Simulation summary

formula & space group & functional & average Bader volume of K [Å³] & average Bader volume of Mn [Å³] & average Bader volume of Cl [Å³] & average Bader volume of F [Å³] \\
\hline
KMnCl2F & P4/mmm & r2SCAN+U & 21.1 & 10.8 & 30.1 & 16.3 \\